First-principles data

Calculations on the gas-phase dissociation SiHF → SiF + H with B2GP-PLYP-D3(BJ)//ωB97X-D3(BJ) (remark: not checked against measurements) yield a bond strength (BDE, 0 K) of 3.05 eV. With RPBE, we obtain for HfBe<sub>2</sub> in #191 (remark: not checked against measurements; the lattice has imaginary phonons at 295 K in one or more functionals) a Sharvin conductance per unit area through the (0001) plane of 0.920 ×10¹⁵ S/m², a Sharvin conductance per unit area through the (10-10) plane of 0.716 ×10¹⁵ S/m², a Sharvin conductance per unit area through the (11-20) plane of 0.727 ×10¹⁵ S/m², a Sharvin conductance per unit area through the (10-11) plane of 0.869 ×10¹⁵ S/m² and a ballistic conductance per area, mean over all planes of 0.812 ×10¹⁵ S/m².